DFT results

compound & space group & theory & result \\
\hline
NbSnS$_{4}$ & P-3m1, trigonal & r2SCAN & width of the hyperbolic range of photon energy 0.00 eV; chroma C* 5; lightness L* 56; redness a* -3; yellowness b* 4; least plasma energy over polarisations 0.14 eV \\
RhBaSi$_{3}$ & I4mm, tetragonal & r2SCAN & width of the hyperbolic range of photon energy 0.00 eV; chroma C* 9; lightness L* 76; redness a* 4; yellowness b* 8; least plasma energy over polarisations 4.04 eV \\
BiYTe & P4/nmm, tetragonal & r2SCAN & width of the hyperbolic range of photon energy 1.40 eV; chroma C* 9; lightness L* 65; redness a* 3; yellowness b* -9; least plasma energy over polarisations 0.97 eV \\
Sc2HfSe3S & Amm2 & r²SCAN+rVV10 & width of the hyperbolic range of photon energy 0.00 eV; chroma C* 20; lightness L* 47; redness a* -4; yellowness b* -19; least plasma energy over polarisations 3.50 eV \\
NiV$_{2}$ & I4/mcm, tetragonal & r2SCAN & width of the hyperbolic range of photon energy 0.00 eV; chroma C* 1; lightness L* 82; redness a* 1; yellowness b* 0.00; least plasma energy over polarisations 3.05 eV \\
In$_{3}$Li & P6$_{3}$/mmc, hexagonal & r2SCAN & width of the hyperbolic range of photon energy 0.00 eV; chroma C* 1; lightness L* 94; redness a* 1; yellowness b* 1; least plasma energy over polarisations 7.59 eV \\
ThGeS & I4/mmm, tetragonal & r2SCAN & width of the hyperbolic range of photon energy 0.82 eV; chroma C* 0.00; lightness L* 68; redness a* 0.00; yellowness b* 0.00; least plasma energy over polarisations 1.24 eV \\
InCdMgLi & F-43m, cubic & r2SCAN & width of the hyperbolic range of photon energy 0.00 eV; chroma C* 11; lightness L* 95; redness a* -4; yellowness b* 10; least plasma energy over polarisations 7.65 eV \\
GaPdRh & Pnma, orthorhombic & r2SCAN & width of the hyperbolic range of photon energy 0.00 eV; chroma C* 5; lightness L* 82; redness a* 1; yellowness b* 5; least plasma energy over polarisations 3.02 eV \\
Pd2TiIn & Fm-3m & r2SCAN & width of the hyperbolic range of photon energy 0.00 eV; chroma C* 15; lightness L* 76; redness a* -9; yellowness b* 12; least plasma energy over polarisations 3.90 eV \\
OsZrSi & Pnma, orthorhombic & r2SCAN & width of the hyperbolic range of photon energy 0.00 eV; chroma C* 1; lightness L* 75; redness a* 1; yellowness b* 1; share of sunlight that a flat surface absorbs 50 % \\
NiAs-type beryllium telluride & - & r²SCAN+rVV10 & width of the hyperbolic range of photon energy 0.00 eV; chroma C* 14; lightness L* 79; redness a* -10; yellowness b* 10; least plasma energy over polarisations 2.16 eV \\
Y5HfCu6Si6 & P-31m & r2SCAN & width of the hyperbolic range of photon energy 0.00 eV; chroma C* 20; lightness L* 72; redness a* 13; yellowness b* 15; least plasma energy over polarisations 2.51 eV \\
InCdTl$_{2}$Te$_{5}$ & Imm2, orthorhombic & r²SCAN+rVV10 & width of the hyperbolic range of photon energy 0.99 eV; chroma C* 9; lightness L* 59; redness a* 1; yellowness b* -9; least plasma energy over polarisations 0.05 eV \\
SnCu$_{5}$Sb$_{3}$ & Imm2, orthorhombic & r²SCAN+rVV10 & width of the hyperbolic range of photon energy 0.00 eV; chroma C* 10; lightness L* 89; redness a* -2; yellowness b* 9; least plasma energy over polarisations 5.42 eV \\
Ga$_{2}$Mg$_{2}$Li & P4/mbm, tetragonal & r2SCAN & width of the hyperbolic range of photon energy 0.00 eV; chroma C* 2; lightness L* 88; redness a* 2; yellowness b* 0.00; least plasma energy over polarisations 4.62 eV \\
molybdenum(IV) oxide (MoO$_{2}$) & I4/m, tetragonal & r2SCAN & width of the hyperbolic range of photon energy 0.53 eV; chroma C* 17; lightness L* 57; redness a* 0.00; yellowness b* -17; share of sunlight that a flat surface absorbs 64 % \\
PdBaSi$_{3}$ & I4mm, tetragonal & r2SCAN & width of the hyperbolic range of photon energy 0.00 eV; chroma C* 3; lightness L* 73; redness a* 1; yellowness b* -3; least plasma energy over polarisations 3.62 eV \\
Rh$_{4}$Ru$_{2}$Sc$_{2}$C & I4/mmm, tetragonal & r2SCAN & width of the hyperbolic range of photon energy 0.00 eV; chroma C* 6; lightness L* 75; redness a* 4; yellowness b* -4; least plasma energy over polarisations 4.93 eV \\
Rh$_{3}$ScC & Pm-3m, cubic & r2SCAN & width of the hyperbolic range of photon energy 0.00 eV; chroma C* 7; lightness L* 80; redness a* -6; yellowness b* 4; share of sunlight that a flat surface absorbs 46 % \\
RhMg$_{2}$Sb & Fm-3m, cubic & r2SCAN & width of the hyperbolic range of photon energy 0.00 eV; chroma C* 9; lightness L* 85; redness a* 2; yellowness b* 9; least plasma energy over polarisations 6.05 eV \\
WCoB & Pnma & r2SCAN & width of the hyperbolic range of photon energy 0.00 eV; chroma C* 5; lightness L* 81; redness a* -1; yellowness b* 5; least plasma energy over polarisations 1.66 eV \\
Co$_{2}$Se$_{2}$ICl & Pmm2, orthorhombic & r²SCAN+rVV10 & width of the hyperbolic range of photon energy 0.00 eV; chroma C* 3; lightness L* 68; redness a* 2; yellowness b* 3; least plasma energy over polarisations 0.35 eV \\
Ba$_{2}$LiGe$_{3}$ & P6/mmm, hexagonal & r2SCAN & width of the hyperbolic range of photon energy 0.00 eV; chroma C* 5; lightness L* 66; redness a* 3; yellowness b* -4; least plasma energy over polarisations 1.61 eV \\